Simulation summary

formula, space group, case, functional, remark, result
bare GaN(10-10), -, "ordered monolayer of the phosphonic acid C12H24F3O3P (R-PO(OH)2 → RPO3H* + H*, R = 12,12,12-trifluorododecyl, H* on a surface anion), 2.43 molecules per nm², 2 per cell", rev-vdW-DF2, "this kind of calculation missed its lab check; protons moved, so the layer isn't quite the equation's product", "film thickness from the topmost atom of the uncoated substrate to the topmost atom of the monolayer, ignoring hydrogen 10.8 angstrom"
gas-phase proton-transfer reaction Nb(NH2)2F3 + NH3 → Nb(NH2)3F2 + HF, -, -, collision-limit rate theory on PW6B95-D3(BJ)//ωB97X-D3(BJ), "the same calculation in ωB97M-V missed its lab check on rates; no saddle was found, and the real rate may be far lower; a second search found a slower path, over a saddle", log10 of an upper limit on the rate constant (cm³ molecule⁻¹ s⁻¹) at 100 °C in the high-pressure limit -21.8; log10 of an upper limit on the rate constant (cm³ molecule⁻¹ s⁻¹) at 200 °C in the high-pressure limit -19.2; log10 of an upper limit on the rate constant (cm³ molecule⁻¹ s⁻¹) at 300 °C in the high-pressure limit -17.5; log10 of an upper limit on the rate constant (cm³ molecule⁻¹ s⁻¹) at 400 °C in the high-pressure limit -16.2
N2H4 adsorbed on the MeCp-precovered Rh(211) surface (1.7 MeCp/nm²), -, cell cross-section 1.78 nm^2, RPBE//rev-vdW-DF2, the same calculation in rev-vdW-DF2 missed its lab check on clean surfaces; the layer has a lower arrangement that the search missed, energy of adsorption (negative = exothermic) -0.75 eV
hydroxyl-covered (0001) face of alpha-Al2O3 bearing 15.3 bridged OH groups per square nanometre, -, "C atom (in a molecule with no bond to the surface; bonded to 2 H and 2 C; one of 2 alike) of intact adsorbed tricarbonyl(1,3-cyclohexadiene)ruthenium, surface coverage 0.73 nm⁻²", r2SCAN ΔSCF on r2SCAN+rVV10 geometries, "its lab check passed, but had no case like this", "C 1s binding energy (referenced to the vacuum level of the adsorbate-free surface, calibrated to one measured line) 289.81 eV"
single-layer In2Se3 (α-In2Se3 prototype), -, "at +1% biaxial strain, in a form with sixfold metals and the middle anion off-centre, on the polar form's lattice", r2SCAN+rVV10, not checked against measurements, energy relative to the polar phase 35.25 meV per 5-atom cell
pre-reaction adduct for gas-phase formation of W(OSiH3)Cl4 and HCl from WCl5 and SiH3OH, -, "doublet; second reactant: a molecular model of a lone silanol, in its smallest model; surface modeled: silica", PW6B95-D3(BJ)//ωB97X-D3(BJ), not checked against measurements; strong spin-orbit coupling is left out, "H_rel (298 K, separated reactants as zero) -67.8 kJ mol⁻¹"
Ru(0001) (clean), -, "band of the antisymmetric C-H stretch of CH2 bonded to C and Ru (one mode per cell) at the reacting site after the step Pt(MeCp)Me3 → C9H15Pt* + H* (Pt(MeCp)Me3 dissociates at a C-H bond of the ring's methyl), supercell cross-section 1.0 nm²", r2SCAN+rVV10, not checked against measurements; the product may have lower forms, "infrared intensity I⊥ (per cell, field perpendicular to the surface plane) 0.0 km/mol"
hydroxylated (-111) face of monoclinic-phase HfO2 bearing 2.3 terminal and 2.3 bridging OH groups per square nanometer, -, "N atom (bonded to C and Mo; one of 2 alike) of intact adsorbed Mo(NtBu)2(NMe2)2, surface coverage 0.57 nm⁻²", HSE06 ΔSCF on r2SCAN+rVV10 geometries, not checked against measurements, core-level N 1s binding-energy shift (relative to N bonded to C and Mo in gaseous Mo(NtBu)2(NMe2)2) 0.00 eV
β-Si3N4, P63/m, "B on Si's site next to Ti on Si's site, charge 0, spin 1/2, about Cs symmetry, nucleus: N with 1 B at 1.57 Å and 2 Si at 1.73 Å, 2.55 Å from the atom with the most spin, mean of 2 alike", r2SCAN on HSE06 geometries, in a test radical the isotropic part was over 25% off the all-electron value, a_iso(¹⁴N) 4.72 MHz; ¹⁴N anisotropic hyperfine constant b (A∥ = a + 2b) 2.46 MHz
uncoated rutile-phase TiO2(110), -, "ordered monolayer of the phosphonic acid C12H24F3O3P (R-PO(OH)2 → RPO3H* + H*, R = 12,12,12-trifluorododecyl, H* on a surface anion)", rev-vdW-DF2, "this kind of calculation missed its lab check; sensitive to the slab's thickness; at one density or more, not every molecule is bonded to the surface; at one density or more, protons moved, so the layer isn't quite the equation's product", "coverage Γ of lowest E per molecule (tested at 2.61, 3.49 and 3.92) 2.61 molecules/nm²"
Ga at the Σ11 (332)[1-10] symmetric tilt grain boundary in bcc Mo, -, one solute atom per 0.93 nm², PBEsol, the same calculation in r2SCAN missed its lab check, "E_seg,min (from a bulk Mo substitutional site, negative if bound) -0.42 eV"
"HfO2 (polar orthorhombic, No. 29) doped with La and W on 6.25% and 3.12% of the cation sites respectively", -, "fully relaxed, single Hf29La2WO64 SQS", r2SCAN+rVV10, -, average Born effective charge of La 4.33 e; average Born effective charge of Hf 5.23 e; average Born effective charge of W 6.57 e; average Born effective charge of O -2.61 e
gaseous Mo(CO)3(PMe3), -, name: tricarbonyl(trimethylphosphine)molybdenum, G0W0@ωB97X-D3(BJ)//ωB97X-D3(BJ), not checked against measurements, "electron binding energy of occupied level 1, numbered downward from the highest with degenerate levels taken together 7.3 eV; electron binding energy of occupied level 2, numbered downward from the highest with degenerate levels taken together 7.4 eV; electron binding energy of occupied level 3, numbered downward from the highest with degenerate levels taken together 10.0 eV; electron binding energy of occupied level 4, numbered downward from the highest with degenerate levels taken together 12.4 eV; electron binding energy of occupied level 5, numbered downward from the highest with degenerate levels taken together 13.5 eV; electron binding energy of occupied level 6, numbered downward from the highest with degenerate levels taken together 14.0 eV"
orthorhombic Sb2Se3, Pnma, "Pt on Sb's site, on the 4c site with 6 Se neighbours at a mean 2.95 Å", r2SCAN+rVV10 with HSE06 band edges, "spin-orbit coupling matters here, and is left out; less sure for a partly filled d or f shell", ε(+1/-1) − Ev 0.41 eV; Ec − ε(+1/-1) 1.00 eV
otherwise clean InP(110) surface, -, "reaction AsH2* → AsH* + H* (decomposition of an adsorbed fragment; the group's H moves to a surface P atom that is three or more bonds from its site) at two bonded surface atoms (In-AsH2 and P-H), periodic surface cell, 1.47 nm²", rev-vdW-DF2//r2SCAN+rVV10, r2SCAN+rVV10 missed its lab check on barriers, "forward activation energy 1.08 eV; Ea,rev 0.58 eV"
shorted thin-film capacitor of wurtzite-structured AlN(0001) with Ti-terminated TiN(111) as top and bottom electrodes, -, "8 cation planes thick, rock-salt TiN strained to fit the film, abrupt single-domain model, with 2/3 N added for each outermost cation at its top interface, polarized away from the top interface, at the interface that the polarization points toward", r2SCAN+rVV10, not checked against measurements; an electrode reconstructed; the film reconstructed here, N_contacts/A for Al(film)–Ti(electrode) 36.0 per nm²; d_min(Al_film–Ti_electrode) 2.86 angstrom; average Al(film)–Ti(electrode) contact distance 2.88 angstrom
"SiHCl3 on the CH3-modified NbSi2(10-12) slab (silicon termination, initial CH3 surface density 7.8 per nm²)", -, cell cross-section 1.53 nm^2, optB88-vdW//rev-vdW-DF2, the same calculation in rev-vdW-DF2 missed its lab check on clean surfaces; the surface itself rearranges; an adsorbed state may be short-lived; may include a further rebuilding of the surface, adsorption energy difference from the bare surface (positive if weaker) -0.01 eV
[Co(C2H8N2)(OH)(H2O)3]2+ in water, -, "octahedral, singlet, ligand bound by 2 amine N; ligand, in any protonation state: ethylenediamine", B3LYP-D4/C-PCM with no outer waters, -, length of the bond between Co and the amine N of the ligand 1.928 angstrom; Co–O distance to the hydroxido ligand 1.847 angstrom; distance from Co to the nearest coordinated water oxygen 1.980 angstrom; maximum Co–O distance to coordinated water 1.994 angstrom
a Ga dangling bond (backed by three N) near the interface of SiO2 on the polar faces of GaN, -, "0.7 Å into the GaN from interface 1, the Ga face, (0001), of GaN against SiO2, total charge 0, reaction: among the atoms of Ga-H + NH3, a step that breaks Ga-H and N-H and forms Ga-N and H-H", r2SCAN + transition-state theory with a kT/h prefactor, one path at one site in one model; a more direct path may be much lower; not checked against measurements, log10 of the ZPE-corrected forward rate constant in s⁻¹ at 125 °C -5.5; log10 of the ZPE-corrected forward rate constant in s⁻¹ at 400 °C 2.2; log10 of the ZPE-corrected reverse rate constant in s⁻¹ at 125 °C 8.4; log10 of the ZPE-corrected reverse rate constant in s⁻¹ at 400 °C 10.5
Ga2O3 in the amorphous phase, -, "O atom (bonded to 3 Ga; 2.68 Å from the defect) at interstitial H (charge -1; as H on metal; nearest metals Ga at 1.7 Å, Ga at 1.9 Å, Ga at 2.8 Å, Ga at 3.2 Å and Ga at 3.3 Å)", r2SCAN, "not checked against measurements; a learned potential made the glass; usually not the lowest form at this charge; without the cell's charged background, about 0.2 eV higher per unit of positive charge; with the core hole its sign may differ", "initial-state O 1s core-level binding energy shift relative to the O average in the defect-free film -0.18 eV; O 1s BE shift (initial state only, same atom, defective minus pristine) -0.38 eV"
complex of a regular Si–Si bond and added F close to the Si(001)–SiO2 interface (structural model 2), -, 1.9 Å from interface 1 on the Si side, TASK, one site in one model; shallow levels aren't counted; the passivant doesn't stay bonded at the defect; the defect moves or rebonds away from this site; its rebonding leaves an atom further out short of a bond, most stable defect charge state with the Fermi energy at the top of the silicon valence band 1 e; defect charge state with the Fermi level at the Si conduction band edge -1 e
La2Si2O7 glass, -, "reaction La-O + NH3 → La-NH2 + H-O of one molecule with one La-O bond, one 2.64 Å bond picked as representative, attacked La with 8 O and leaving O with 1 Si + 3 La at 94°/98°/113° to the bond, molecule alongside, before reacting", r2SCAN+rVV10, a learned potential made the glass, La···O separation of the attacked centre and the leaving atom 2.59 angstrom; d(La–N) between the attacked atom and the N from the molecule 2.53 angstrom; d(N_molecule–H_transferred) 1.02 angstrom; distance between the leaving O and the transferred H 3.86 angstrom
electrode half-reaction [GeF(OH)3(H2O)] + 2 e⁻ = [GeOF(OH)]²⁻ + 2 H2O in water, -, -, LC-ωPBE-D3(BJ)/SMD//B3LYP-D4 with no outer waters and a literature proton hydration energy, the same calculation in ωB97M-V/SMD missed its lab check; the method's mean absolute error on like measurements is 0.44 V, standard half-cell reduction potential versus SHE -1.26 V
amorphous gallium-zinc oxide (5:1 Ga:Zn), -, "O atom (bonded to 2 Ga and 1 Zn at 1.83 to 1.91 Å) (the lower in coupling of 2 such), quenched sample no. 6, free of defects", LAK on r2SCAN geometries, such values missed their lab check; a learned potential made the glass, ¹⁷O quadrupole coupling constant (C_Q) 4.52 MHz
monoclinic ZrO2, P21/c, "Ga on Zr's site next to a vacancy of O, in its lowest form at each charge", HSE06, its two charges lie on unlike sites or axes; not checked against measurements, "ε(+1/-1) − Ev 3.77 eV; pressure derivative of the (+1/-1) level position above the valence-band maximum 7 meV/GPa; pressure coefficient of the (+1/-1) transition level relative to the conduction band, as depth below the CBM -11 meV/GPa"
clean TiN(100) surface, -, "surface Ti atom (bonded to 5 N, and to Cl of the adsorbate; level with the adsorbate-free surface's top heavy atom; one of 2 alike) beside intact adsorbed SOCl2, surface coverage 0.86 nm⁻²", RPBE ΔSCF on r2SCAN+rVV10 geometries, "its lab check passed, but had no case like this; partly dissociated, with a bond stretched by over 18%; its calibration, in a metal, may not carry over; at best metastable, as a reacted form is lower", "binding energy of the Ti 2p3/2 photoemission line (zero at the Fermi level, calibrated using one measured line) 454.99 eV"
a 5-atom Sb cluster on bare RuO2(110), -, "lowest form found, unreacted with the surface", PBEsol, the same calculation in r2SCAN+rVV10 missed its lab check; the slab's magnetism may be an artefact, "energy gain per atom on clustering of isolated adatoms (positive if clustering is favourable) 0.42 eV; E_(N−1) + E1 − EN (adsorbed clusters and isolated adatom) 0.39 eV; average binding energy per atom of the supported cluster, free-atom reference (positive = bound) 3.55 eV; fragmentation energy, N → 3 + 2 atoms, both fragments adsorbed 0.18 eV"
amorphous In-Ga-Zn oxide (In:Ga:Zn = 2:1:2), -, "O atom (neighbours Ga at 1.84 Å (which has 4 O), Zn at 1.92 Å (4 O), Zn at 2.04 Å (4 O), Zn at 2.39 Å (4 O); 2.91 Å from the defect) at an O vacancy holding one H (charge -1; as H on metal; the missing O was bonded to 1 In, 1 Ga and 1 Zn; nearest metals Ga at 1.5 Å, Zn at 1.9 Å, In at 2.0 Å, Zn at 3.4 Å and Zn at 3.7 Å)", HSE06 on r2SCAN geometries, "such values missed their lab check; a learned potential made the glass; it may ionize in a larger cell; metals trap two of the electrons, and in HSE06 such forms are almost never as stable as charge +1", ¹⁷O quadrupole coupling constant (C_Q) -3.73 MHz; quadrupole asymmetry parameter η 0.44
Re, P63/mmc, Nb on Re's site at the I2 stacking fault on (0001), PBEsol on r2SCAN geometries, not checked against measurements, segregation energy at the site closest to the fault plane (negative = bound) -0.423 eV
SnAu, P63/mmc, "structure type NiAs, shear plane (0001), shear direction [1-100], other σij = 0", r2SCAN, -, min. Au-Sn distance at max. stress (neighbors defined at zero strain) 2.77 angstrom; maximum Au–Sn bond length at peak stress (bonds as defined in the unstrained crystal) 3.13 angstrom; smallest gold–gold separation at maximum stress between atoms that were neighbours at zero strain 2.85 angstrom; length of the longest original Au–Au bond at the stress maximum 2.85 angstrom
reaction Ru(acac)2(CO)2* → Ru(acac)2(CO)* + CO* on Al-terminated RuAl(100) precovered with 11.2 H per nm², -, "1.61 nm² cell, acac: acetylacetonate", harmonic transition-state theory on RPBE//rev-vdW-DF2, "any barrier to entering the layer is left out; may be too fast, as any rise to the separated fragments isn't counted", "common logarithm of the reaction probability per surface collision from the gas phase at 300 °C, layer blocking not included 0.0"
nitrogen vacancy (V_N) close to the interface between amorphous Al2O3 and amorphous Si3N4, -, "z = 3.1 Å into a-Si3N4 (z = 0 at interface 2), bonding neighbors: 3 Si", TASK, one site in one model; a metastable level in HSE06; the glass itself may hold the carrier; the carrier is trapped on other atoms nearby; the same calculation in HSE06 missed its lab check, thermodynamic transition level ε(+3/+2) relative to the valence band maximum of amorphous Si3N4 0.04 eV